## CsNO2 [P3_121, trigonal], Rb at the Cs position, 1/9 substitution
HSE06 results
calculated largest spacing between adjacent energy levels near the Fermi level: 4.286 eV
calculated HOMO-LUMO gap: 4.286 eV

## MnNaRb2F6(1 0 0) surface [I4/mmm, tetragonal], 8.8-Å-thick slab
r²SCAN+rVV10 results
remark: doubtful: it includes the strain energy of another functional's geometry
surface energy: 0.54 J/m^2

## PtCoSe4 [P2/m, monoclinic]
optPBE-vdW results
remark: without LO-TO splitting
highest optical phonon frequency at Γ: 260 cm-1

## Al2CoSi2 [C2/m, monoclinic]
r²SCAN results
heat of formation: -0.21 eV per atom

## Y6N5F [C2/m]
HSE12s results
calculated VBM–CBM gap: 0.00 eV

## HgAg2GeTe2S2 [C2, monoclinic]
r²SCAN results
theoretical density: 6.106 g/cc
average nearest-neighbor distance: 2.480 Å
unit cell dimension a: 8.673 Å
cell length b: 11.57 Å
length of lattice vector c: 6.027 Å
angle between the a and c axes of the conventional cell: 133.4 °

## Mg3AgCu2 [P4/mmm], neutral C interstitial, 24-atom cell
HISS results
DOS within ~0.4 eV of E_F: 0.241 states/eV per atom

## Al2Ga3InAs6 [C2, monoclinic], Tl at the Ga position (site 1 of 2), 1/12 substitution
DD-r²SCANH results
calculated largest spacing between adjacent energy levels near the Fermi level: 1.664 eV
calculated HOMO-LUMO gap: 1.664 eV

## vacancy-ordered double perovskite Rb2ZrCl6 [Fm-3m], neutral H interstitial, 36-atom cell, from the pure elements
mBEEF results
remark: doubtful: it includes the strain energy of another functional's geometry
formation enthalpy: 2.63 eV

## La5Cu4Zn [P4/mmm], (110) surface, 5.1 Å film
r²SCAN+D4 results
E_vac − E_F: 2.67 eV

## Cu5YLa4 [P4/mmm, tetragonal], K at the La position (14-fold site), 25% K substitution
WC results
DOS within ~0.4 eV of E_F: 0.933 states/eV per atom

## InAgP2Se6 [P-31c, trigonal], nanosheet, 4L
rVV10 results
conduction band minimum below the vacuum level: 5.15 eV

## YPd4Au3 [Pmma], Ag substituting for Pd (site 1 of 2), 1 in 16
r²SCAN results
substitution energy E_sub: 0.43 eV

## AlY4Cl5(0 1 0) surface [C2/m, monoclinic], 5.6-Å-thick slab
HSE06 results
DOS within ~0.2 eV of E_F: 0.532 states/eV per atom

## Hf3Cu [P4/mmm], Mo substituting for Hf (13-fold site), 1 in 24
r²SCAN+rVV10 results
DOS within ~0.4 eV of E_F: 0.861 states/eV per atom

## ilmenite-type MnCoO3, Fe at the Mn position, 1/8 substitution
r²SCAN results
remark: doubtful
substitution energy E_sub: 1.74 eV